According to HSE06, Te on Si's site in diamond cubic Si [Fd-3m] (charge +1, spin 1/2, about Td symmetry, nucleus: Si with 4 Si at 2.35 to 2.36 Å, 3.87 Å from the atom with the most spin, mean of 12 alike) (remark: probably depends on the cell's size; sensitive to the k-mesh; the isotropic part lacks core polarization) has an isotropic ²⁹Si hyperfine parameter A_iso of -2.17 MHz and a ²⁹Si anisotropic hyperfine parameter b (with A∥ = a + 2b) of -0.58 MHz.

According to r2SCAN on HSE06 geometries, the P_{Si}–V_{Si} pair in 4H-carborundum (4H polytype, charge -1, spin 1, on the hexagonal site of Si and the quasi-cubic site of Si, about Cs symmetry, nucleus: Si with 4 C at 1.83 to 1.92 Å, 1.83 Å from the atom with the most spin, mean of 2 alike) (remark: the isotropic part lacks core polarization) has an isotropic ²⁹Si hyperfine parameter A_iso of 11.9 MHz and a ²⁹Si anisotropic hyperfine parameter b (with A∥ = a + 2b) of -0.81 MHz.